Simulation summary

monoclinic hafnia, Vac_Hf-mediated Sr_Hf diffusion, q=-6 | r²SCAN (remark: The guest and the vacancy have formal charges of one sign, so they may repel, and be kept together only by the definition) | migration barrier in the (1 0 0) plane 3.22 eV | upper bound on the 3D migration barrier 4.42 eV
3C-silicon carbide, bromine interstitial migration, q=-1 | CCSD(T) embedded in RPA+ (remark: The final single points moved r2SCAN's barrier by -0.14 eV, so it depends on the k-points, or on which electronic state a run finds; The program warned of gap_may_close; The region's orbitals weren't clearly set apart from the rest in both structures, so the two regions may not be alike; The program warned of embedding_orbital_count_uncertain and gap_may_close; this method missed its lab check) | migration energy Em for 3D transport 1.18 eV
bcc molybdenum, Vac_Mo-mediated Zr_Mo diffusion | r²SCAN | migration barrier for 3D percolation 1.54 eV | maximum E_saddle among steps that move the dopant 0.79 eV | Ea for diffusion 4.46 eV | single-vacancy formation energy 3.07 eV | solute–vacancy binding energy Eb (Eb > 0 for attraction) 0.16 eV [measured: Mo (Mo solid solution, Im-3m): activation energy of diffusion 107.3 kcal/mol, or 4.653 eV (for Zr, 1923 to 2106 K, interdiffusion in Mo-rich solid solution, from two temperatures, diffusion couple)]
ZrSiO4 (I41/amd), Co migration by the interstitial mechanism, zircon-type, charge +1, unpaired electrons: 2 | r²SCAN (remark: By the program's test, r2SCAN's top is a crossing of two electronic states, and not a smooth saddle) | migration energy along [0 0 1] 0.64 eV | upper bound on the 3D migration barrier 2.36 eV
AlAs (F-43m), Sn migration by the vacancy mechanism, zinc-blende, on Al's site, paired with a vacancy of Al, charge -2 | r²SCAN | migration barrier for 3D percolation 1.97 eV | maximum E_saddle among steps that move the dopant 1.75 eV
GaN (P63mc), Hf migration by the vacancy mechanism, wurtzite, on Ga's site, paired with a vacancy of Ga, charge -2 | HSE06 | migration barrier in the (0 0 1) plane 2.58 eV | maximum E_saddle among steps that move the dopant 2.06 eV
zinc blende ZnSe, bromine interstitial migration, q=-1 | HSE06 (remark: this method missed its lab check) | migration energy Em for 3D transport 0.30 eV
wurtzite aluminum nitride, Vac_Al-mediated Zn_Al diffusion, q=-4 | HSE06 (remark: The guest and the vacancy have formal charges of one sign, so they may repel, and be kept together only by the definition) | migration barrier in the (0 0 1) plane 2.40 eV | maximum E_saddle among steps that move the dopant 1.44 eV
rhombohedral LAO, oxygen diffusion via vacancies, q=+2 | r²SCAN (remark: not checked against measurements) | Em (shortest jump, 2.68 Å) 0.68 eV
zinc blende boron nitride, ruthenium interstitial migration, q=+1, unpaired electrons: 1 | r²SCAN | migration barrier for 3D percolation 2.30 eV
corundum aluminum oxide, manganese interstitial migration, q=+1 | CCSD(T) embedded in RPA+ (remark: At the highest saddle the closed shell isn't the lowest electronic state; If the spin changes on the way, to 4 unpaired electrons, the barrier in r2SCAN could be as low as 2.69 eV; If the spin changes on the way, to 4 unpaired electrons, the barrier in HSE06 could be as low as 2.47 eV; If the spin changes on the way, to 2 unpaired electrons, the barrier in r2SCAN in the smaller cell could be as low as 3.43 eV; this method missed its lab check) | migration barrier in the (0 0 1) plane 4.53 eV
CuGa₃Pr (I4mm), gallium diffusion via vacancies, path: the easiest | r²SCAN on a learned potential's paths | activation barrier for hopping 0.47 eV
Ca2Bi2O7 (Imma), Ca migration by the interstitial mechanism, charge: 2, path: the easiest | HSE06 on a learned potential's paths | activation barrier for hopping 0.54 eV
As₆Ca₅Sn₂ (Pbam), calcium diffusion via vacancies, ion charge: 2, path: the easiest | HSE06 on a learned potential's paths | activation barrier for hopping 0.46 eV
Ba₂O₆TiZr (Fm-3m), barium interstitial migration, ion charge: 2, path: the easiest | r²SCAN on a learned potential's paths | activation barrier for hopping 0.34 eV
TiO2, Zn migration by the interstitial mechanism, anatase, charge +2 | r²SCAN (remark: this method missed its lab check) | migration energy Em for 3D transport 0.64 eV